* AgInS2 (silver indium sulfide) (R-3m, No. 166), Er-for-Ag substitution: HSE06 (remark: further charges may be stable; 4f levels left out) transition level ε(2+/1+) measured from the VBM 0.87 eV, transition level ε(2+/1+) measured down from the CBM 0.04 eV, transition level ε(1+/0) measured from the VBM 0.90 eV, transition level ε(1+/0) measured down from the CBM 0.01 eV
* hexagonal lanthanum oxide (#164), N(O)-Zr(La) complex: r2SCAN (remark: the host may rearrange around N_O–Zr_La(+6); N_O–Zr_La(+6) may not be converged; the host may rearrange around N_O–Zr_La(+5); N_O–Zr_La(+5) may not be converged) transition level ε(6+/5+) measured from the VBM 0.27 eV
* monoclinic Ba8In8O19 (#8), H(i): DD-RSH-CAM transition level ε(1+/1-) measured from the VBM 2.65 eV, transition level ε(1+/1-) measured down from the CBM 0.76 eV
* triclinic La4Bi2O9 (#1), Bi(i): HSE06 (remark: further charges may be stable) transition level ε(3+/1+) measured from the VBM 1.36 eV, transition level ε(3+/1+) measured down from the CBM 2.24 eV, transition level ε(1+/1-) measured from the VBM 2.35 eV, transition level ε(1+/1-) measured down from the CBM 1.25 eV